free-standing (010) slab of polar orthorhombic (Pca21) HfO₂ with 6 cation layers, P ∥ c, 2 HF(ads) per face, 26 Å² cell by HSE06 on r2SCAN+rVV10 geometries (remark: not checked against measurements) => surface formation energy (mean of both faces, relative to the crystal and free HF at 0 K) -0.80 J m-2, E_form from bulk monoclinic P21/c and free molecular HF at 0 K -145.7 meV per cation, energy of the parent bulk crystal relative to the bulk monoclinic (P21/c) phase 72.4 meV per cation, average adsorption energy E_ads per HF molecule, referenced to the clean slab (negative if favourable) -2.238 eV
a free-standing (001) film of 4 cation layers cut from polar orthorhombic (Pca21) ZrO2, polar axis c, with 1 × (F⁻ added on the positive face and O replaced by F on the negative face) per 27 Å² cell by PBEsol on r2SCAN+rVV10 geometries (remark: not checked against measurements) => surface formation energy (mean of both faces, relative to the crystal and free HF and H2O at 0 K) 0.95 J m-2, energy measured from bulk monoclinic (P21/c) and reservoirs of free HF and H₂O at 0 K 449.2 meV per cation, energy of the parent bulk crystal relative to the bulk monoclinic (P21/c) phase 52.3 meV per cation, E_vac at the face with positive polarisation charge referenced to E_vac at the face with negative polarisation charge -1.05 eV
a free-standing (100) film of 6 cation layers cut from monoclinic (P21/c) Hf0.5Zr0.5O2, Hf and Zr in alternate planes, with 2 × (O added as a peroxide) on each face per 27 Å² cell by HSE06 on r2SCAN+rVV10 geometries (remark: not checked against measurements) => surface formation energy (mean of both faces, relative to the crystal and free O2 at 0 K) 2.18 J m-2, E_form from bulk monoclinic P21/c and free molecular O₂ at 0 K 621.7 meV per cation, energy of the peroxide-bearing film minus that of the bare film and the O₂ consumed, per added O 0.397 eV, absolute difference in E_vac between the top and bottom surfaces 0.01 eV, change in ionization potential relative to the bare film (from the bulk VBM, averaged over both surfaces) 1.52 eV